With r2SCAN on r2SCAN+rVV10 geometries, we obtain for the reaction Si-O + H2 → Si-H + H-O of one molecule with one Si-O bond in fluorinated silicate glass (SiOF) containing 7 at.% F (Si36F8O68 cell) (for a single 1.62 Å bond selected for its low transition-state energy, attacked Si coordinated by 1 F and 3 O, leaving O by 2 Si, Si–O–Si angle 135°) (remark: not checked against measurements; the glass is a bond-switching model) an energy of the molecule beside the bond before it reacts (relative to the free gas and the empty glass) of -0.03 eV.
Calculations on the reaction Hf-N + NH3 → Hf-NH2 + H-N of one molecule with one Hf-N bond in amorphous-phase Hf2Si2O5N2 (a single typical 2.38 Å bond between the attacked Hf (bound to 4 O, 2 N) and the leaving N (bound to 2 Si, 2 Hf, angles to the bond 94°, 96°, 141°)) with r2SCAN on r2SCAN+rVV10 geometries (remark: not checked against measurements; a learned potential made the glass; the search is unsure in glasses with a metal) yield an energy of the molecule beside the bond before it reacts (relative to the free gas and the empty glass) of 0.32 eV.
With r2SCAN+rVV10, we obtain for the reaction P=O + H2O → P(OH)-OH of one molecule with one P=O bond in borophosphosilicate glass with three B and two P to 14 Si (modelled as Si28B6P4O75) (at one 1.45 Å bond picked for a low transition state, with the attacked P bonded to 4 O, and the double bond's O to 1 P) (remark: not checked against measurements; the glass is a bond-switching model; other bonds change too) an energy of the molecule beside the bond before it reacts (relative to the free gas and the empty glass) of -0.07 eV.
Calculations on the reaction Zn-O + H2O → Zn-OH + H-O of one molecule with one Zn-O bond in amorphous Zn2SiO4 (at one 1.93 Å bond picked for a low transition state, with the attacked Zn bonded to 4 O, and the leaving O to 1 Si and 2 Zn at angles of 107° and 117° to the bond) with rev-vdW-DF2 on r2SCAN+rVV10 geometries (remark: not checked against measurements; a learned potential made the glass; other bonds change too; the search is unsure in glasses with a metal) yield an energy of the molecule beside the bond before it reacts (relative to the free gas and the empty glass) of -0.87 eV.
Calculations on the reaction Si-CH3 + NH3 → Si-NH2 + CH4 of one molecule with one Si-CH3 bond in amorphous hydrogenated silicon carbide (a-SiC:H) containing 42 at.% hydrogen (Si40C44H60 model) (at one 1.87 Å bond picked for a low transition state, with the attacked Si bonded to 1 H and 3 C, and the leaving C to 3 H and 1 Si at angles of 107°, 112° and 114° to the bond) with PBE0-D3(BJ) on r2SCAN+rVV10 geometries (remark: not checked against measurements; the glass is a bond-switching model) yield an energy of the molecule beside the bond before it reacts (relative to the free gas and the empty glass) of -0.07 eV.
With PBE0-D3(BJ) on r2SCAN+rVV10 geometries, we obtain for the reaction Si-H + H2O → Si-OH + H2 of one molecule with one Si-H bond in hydrogenated amorphous silicon carbonitride (SiCN:H) with 21% H (modelled as Si46N32C26H28) (at one 1.49 Å bond picked as typical, with the attacked Si bonded to 1 H, 1 N and 2 C, and the leaving H to 1 Si) (remark: not checked against measurements; the glass is a bond-switching model; other bonds change too; this glass's gap and easiest reactions may be those of defects) an energy of the molecule beside the bond before it reacts (relative to the free gas and the empty glass) of -0.39 eV.
With r2SCAN on r2SCAN+rVV10 geometries, we obtain for the reaction Si-N + H2O → Si-OH + H-N of one molecule with one Si-N bond in SiOCN glass (H atomic fraction 11%, model stoichiometry Si40O40N18C10H14) (one site chosen for a low-lying product: 1.75 Å bond, attacked Si with 2 O and 2 N neighbors, leaving N with 3 Si neighbors, angles to the bond 125° and 126°) (remark: not checked against measurements; the glass is a bond-switching model) an energy of the molecule beside the bond before it reacts (relative to the free gas and the empty glass) of -0.50 eV.
With r2SCAN on r2SCAN+rVV10 geometries, we obtain for the reaction Si-CH3 + NH3 → Si-NH2 + CH4 of one molecule with one Si-CH3 bond in organosilicate glass (SiCOH) with CH3/Si = 2/3 (Si27C18O45H54 model) (a single typical 1.84 Å bond between the attacked Si (bound to 3 O, 1 C) and the leaving C (bound to 3 H, 1 Si, angles to the bond 109°, 110°, 113°)) (remark: not checked against measurements; the glass is a bond-switching model) an energy of the molecule beside the bond before it reacts (relative to the free gas and the empty glass) of -0.09 eV.
Calculations on the reaction Al-O + H2O → Al-OH + H-O of one molecule with one Al-O bond in amorphous-phase Al3O3N (one representative bond, length 1.79 Å, reacting Al center with 2 O and 2 N neighbors, departing O with 3 Al at 89° and 131° relative to the bond) with r2SCAN on r2SCAN+rVV10 geometries (remark: not checked against measurements; a learned potential made the glass; other bonds change too; the search is unsure in glasses with a metal) yield an energy of the molecule beside the bond before it reacts (relative to the free gas and the empty glass) of 1.35 eV.
With PBE0-D3(BJ) on r2SCAN+rVV10 geometries, we obtain for the reaction Si-Si + NH3 → Si-NH2 + H-Si of one molecule with one Si-Si bond in hydrogenated a-Si containing 10 atomic percent hydrogen (represented by H12Si108) (at one reaction site screened for a low transition-state energy, with a 2.49 Å bond, first shell of attacked Si: 4 Si, of leaving Si: 4 Si at 82°, 111° and 132° from that bond) (remark: not checked against measurements; a learned potential made the glass; some cells of the glass have a lower form) an energy of the molecule beside the bond before it reacts (relative to the free gas and the empty glass) of -0.11 eV.
With r2SCAN on r2SCAN+rVV10 geometries, we obtain for the reaction Zr-O + H2 → Zr-H + H-O of one molecule with one Zr-O bond in amorphous ZrO2 (at one 2.16 Å bond picked for a low product, with the attacked Zr bonded to 6 O, and the leaving O to 3 Zr at angles of 101° and 102° to the bond) (remark: not checked against measurements; a learned potential made the glass; other bonds change too; the search is unsure in glasses with a metal; includes a lasting rearrangement of the glass) an energy of the molecule beside the bond before it reacts (relative to the free gas and the empty glass) of 1.19 eV.
With PBE0-D3(BJ) on r2SCAN+rVV10 geometries, we obtain for the reaction Se-Se + HF → Se-F + H-Se of one molecule with one Se-Se bond in amorphous-phase GeSe2 (at one 2.41 Å bond picked for a low transition state and for a low product, with the attacked Se bonded to 1 Ge and 1 Se, and the leaving Se to 1 Ge and 1 Se at an angle of 86° to the bond) (remark: not checked against measurements; a learned potential made the glass) an energy of the molecule beside the bond before it reacts (relative to the free gas and the empty glass) of -0.49 eV.
With r2SCAN+rVV10, we obtain for the reaction Na-O + H2O → Na-OH + H-O of one molecule with one Na-O bond in amorphous-phase Na2Si2O5 (at one typical 2.23 Å bond of the attacked NaO5 unit, leaving-group O attached to 1 Si and 3 Na, its other bonds at 97°, 97° and 134° to this one) (remark: not checked against measurements; a learned potential made the glass; other bonds change too; the search is unsure in glasses with a metal) an energy of the molecule beside the bond before it reacts (relative to the free gas and the empty glass) of -1.09 eV.
With rev-vdW-DF2 on r2SCAN+rVV10 geometries, we obtain for the reaction B-N + H2O → B-OH + H-N of one molecule with one B-N bond in SiBCN glass (H atomic fraction 8%, model stoichiometry Si28B24N54C8H10) (one B–N bond (1.46 Å) chosen for a low-lying TS, with 2 N and 1 C around the attacked B, and 1 B and 2 Si around the leaving N, whose other bonds lie at 109° and 114° to it) (remark: not checked against measurements; the glass is a bond-switching model; this glass's gap and easiest reactions may be those of defects) an energy of the molecule beside the bond before it reacts (relative to the free gas and the empty glass) of -0.71 eV.
Calculations on the reaction Hf-O + H2O → Hf-OH + H-O of one molecule with one Hf-O bond in amorphous-phase HfO2 (one typical bond, r = 2.48 Å, θ(Hf–O–Hf) = 96°/138° to it, nearest neighbors of attacked Hf: 7 O, of leaving O: 3 Hf) with PBE0-D3(BJ) on r2SCAN+rVV10 geometries (remark: not checked against measurements; a learned potential made the glass; other bonds change too; the search is unsure in glasses with a metal; includes a lasting rearrangement of the glass) yield an energy of the molecule beside the bond before it reacts (relative to the free gas and the empty glass) of 2.73 eV.
Calculations on the reaction Si-OH + H2 → Si-H + H2O of one molecule with one Si-OH bond in amorphous SiO2 with one OH group to six Si (modelled as Si36O75H6) (at one 1.62 Å bond picked for a low transition state, with the attacked Si bonded to 4 O, and the leaving O to 1 H and 1 Si at an angle of 114° to the bond) with r2SCAN+rVV10 (remark: not checked against measurements; the glass is a bond-switching model) yield an energy of the molecule beside the bond before it reacts (relative to the free gas and the empty glass) of -0.13 eV.
Calculations on the reaction Si-O + HF → Si-F + H-O of one molecule with one Si-O bond in H-free amorphous silicon oxycarbide with 9 at.% C (Si42C10O64 model) (one bond chosen for a low TS, 1.7 Å long, coordination 3 O + 1 C at the attacked Si and 2 Si at the leaving O, angle at that O 125°) with rev-vdW-DF2 on r2SCAN+rVV10 geometries (remark: not checked against measurements; the glass is a bond-switching model) yield an energy of the molecule beside the bond before it reacts (relative to the free gas and the empty glass) of -0.34 eV.
Calculations on the reaction Si-CH3 + HF → Si-F + CH4 of one molecule with one Si-CH3 bond in OSG network (SiCOH) of composition Si22C22O33H66 with as many CH3 groups as silicon atoms (a single typical 1.84 Å bond between the attacked Si (bound to 3 O, 1 C) and the leaving C (bound to 3 H, 1 Si, angles to the bond 110°, 111°, 112°)) with r2SCAN+rVV10 (remark: not checked against measurements; the glass is a bond-switching model) yield an energy of the molecule beside the bond before it reacts (relative to the free gas and the empty glass) of -0.52 eV.
With r2SCAN on r2SCAN+rVV10 geometries, we obtain for the reaction B-N + H2 → B-H + H-N of one molecule with one B-N bond in threefold-coordinated (sp²) amorphous BN (one typical bond, r = 1.45 Å, θ(B–N–B) = 116°/130° to it, nearest neighbors of attacked B: 3 N, of leaving N: 3 B) (remark: not checked against measurements; the glass is a bond-switching model) an energy of the molecule beside the bond before it reacts (relative to the free gas and the empty glass) of 1.39 eV.
With PBE0-D3(BJ) on r2SCAN+rVV10 geometries, we obtain for the reaction Si-CH3 + HF → Si-F + CH4 of one molecule with one Si-CH3 bond in amorphous organosilicate dielectric (SiCOH) averaging 0.33 methyl groups per silicon atom (simulated as Si30C10O55H30) (one bond selected for low E_TS, r = 1.83 Å, θ(Si–C–X) = 109°/111°/113°, nearest neighbors of attacked Si: 3 O and 1 C, of leaving C: 3 H and 1 Si) (remark: not checked against measurements; the glass is a bond-switching model) an energy of the molecule beside the bond before it reacts (relative to the free gas and the empty glass) of -0.22 eV.
With r2SCAN on r2SCAN+rVV10 geometries, we obtain for the reaction Hf-O + HCl → Hf-Cl + H-O of one molecule with one Hf-O bond in amorphous HfSiO4 (at one 2.11 Å bond picked as typical, with the attacked Hf bonded to 6 O, and the leaving O to 1 Si and 2 Hf at angles of 92° and 135° to the bond) (remark: not checked against measurements; a learned potential made the glass; the search is unsure in glasses with a metal) an energy of the molecule beside the bond before it reacts (relative to the free gas and the empty glass) of 1.32 eV.
Calculations on the reaction Al-O + H2 → Al-H + H-O of one molecule with one Al-O bond in amorphous Al2O3 (at one 1.72 Å bond picked for a low transition state, with the attacked Al bonded to 4 O, and the leaving O to 3 Al at angles of 127° and 148° to the bond) with r2SCAN+rVV10 (remark: not checked against measurements; a learned potential made the glass; other bonds change too; the search is unsure in glasses with a metal; includes a lasting rearrangement of the glass) yield an energy of the molecule beside the bond before it reacts (relative to the free gas and the empty glass) of 0.29 eV.
Calculations on the reaction Si-O + HBr → Si-Br + H-O of one molecule with one Si-O bond in amorphous-phase SiO2 (site selected as typical, Si–O distance 1.62 Å, first shell of 4 O for the attacked Si and 2 Si for the leaving O, Si–O–Si = 128°) with r2SCAN on r2SCAN+rVV10 geometries (remark: not checked against measurements; a learned potential made the glass) yield an energy of the molecule beside the bond before it reacts (relative to the free gas and the empty glass) of 0.98 eV.
With r2SCAN+rVV10, we obtain for the reaction Si-N + HF → Si-F + H-N of one molecule with one Si-N bond in amorphous-phase Si4O5N2 (one bond chosen for a low TS, 1.62 Å long, coordination 3 N + 1 O at the attacked Si and 2 Si at the leaving N, angle at that N 142°) (remark: not checked against measurements; a learned potential made the glass) an energy of the molecule beside the bond before it reacts (relative to the free gas and the empty glass) of -0.58 eV.
With r2SCAN+rVV10, we obtain for the reaction Si-O + HF → Si-F + H-O of one molecule with one Si-O bond in hybrid organosilica glass (SiCOH) with CH2 substituted for one in four bridging oxygens (simulation cell Si32C16O48H32) (site selected as typical, Si–O distance 1.63 Å, first shell of 4 O for the attacked Si and 2 Si for the leaving O, Si–O–Si = 128°) (remark: not checked against measurements; the glass is a bond-switching model) an energy of the molecule beside the bond before it reacts (relative to the free gas and the empty glass) of -0.46 eV.
Calculations on the reaction Si-O + H2O → Si-OH + H-O of one molecule with one Si-O bond in amorphous-phase CaMgSi2O6 (scission of one typical 1.59 Å bond, first shell of attacked Si: 4 O, of departing O: 1 Si + 2 Ca, O-centered angles involving this bond 129° and 130°) with rev-vdW-DF2 on r2SCAN+rVV10 geometries (remark: not checked against measurements; a learned potential made the glass; other bonds change too; the search is unsure in glasses with a metal) yield an energy of the molecule beside the bond before it reacts (relative to the free gas and the empty glass) of -0.65 eV.
Calculations on the reaction P-O + HF → P-F + H-O of one molecule with one P-O bond in P2O5-SiO2 glass with an atomic ratio Si:P of 8:1 (model composition Si32P4O74) (one typical scissile bond of 1.56 Å, first coordination shell of the attacked P: 4 O, of the leaving O: 1 P and 1 Si subtending 143°) with r2SCAN+rVV10 (remark: not checked against measurements; the glass is a bond-switching model) yield an energy of the molecule beside the bond before it reacts (relative to the free gas and the empty glass) of -0.64 eV.
Calculations on the reaction La-O + H2O → La-OH + H-O of one molecule with one La-O bond in amorphous-phase LaAlO3 (at one typical 2.5 Å bond of the attacked LaO8 unit, leaving-group O attached to 1 Al and 3 La, its other bonds at 92°, 98° and 104° to this one) with rev-vdW-DF2 on r2SCAN+rVV10 geometries (remark: not checked against measurements; a learned potential made the glass; other bonds change too; the search is unsure in glasses with a metal) yield an energy of the molecule beside the bond before it reacts (relative to the free gas and the empty glass) of -0.41 eV.
Calculations on the reaction Si-N + HF → Si-F + H-N of one molecule with one Si-N bond in hydrogenated amorphous silicon carbonitride (SiCN:H) with 39% H (modelled as Si36N22C28H54) (at one 1.77 Å bond picked as typical, with the attacked Si bonded to 1 N and 3 C, and the leaving N to 3 Si at angles of 113° and 119° to the bond) with rev-vdW-DF2 on r2SCAN+rVV10 geometries (remark: not checked against measurements; the glass is a bond-switching model) yield an energy of the molecule beside the bond before it reacts (relative to the free gas and the empty glass) of -0.54 eV.
With r2SCAN on r2SCAN+rVV10 geometries, we obtain for the reaction Al-O + NH3 → Al-NH2 + H-O of one molecule with one Al-O bond in amorphous Zr2Al2O7 (at one 1.85 Å bond picked for a low transition state, with the attacked Al bonded to 5 O, and the leaving O to 1 Al and 3 Zr at angles of 91°, 101° and 110° to the bond) (remark: not checked against measurements; a learned potential made the glass; the search is unsure in glasses with a metal) an energy of the molecule beside the bond before it reacts (relative to the free gas and the empty glass) of 0.01 eV.
Calculations on the reaction Si-N + HF → Si-F + H-N of one molecule with one Si-N bond in amorphous-phase Si3N4 (single 1.78 Å bond picked for low TS energy, attacked Si 4-fold coordinated by N, leaving N 3-fold coordinated by Si with its other bonds at 116° and 125° to this one) with PBE0-D3(BJ) on r2SCAN+rVV10 geometries (remark: not checked against measurements; a learned potential made the glass) yield an energy of the molecule beside the bond before it reacts (relative to the free gas and the empty glass) of 0.22 eV.
Calculations on the reaction Si-N + NH3 → Si-NH2 + H-N of one molecule with one Si-N bond in amorphous SiN:H containing 20 at.% hydrogen (modeled as Si44N62H26) (at one 1.79 Å bond picked for a low transition state and for a low product, with the attacked Si bonded to 1 H and 3 N, and the leaving N to 1 H and 2 Si at angles of 109° and 136° to the bond) with rev-vdW-DF2 on r2SCAN+rVV10 geometries (remark: not checked against measurements; the glass is a bond-switching model; includes a lasting rearrangement of the glass) yield an energy of the molecule beside the bond before it reacts (relative to the free gas and the empty glass) of -0.42 eV.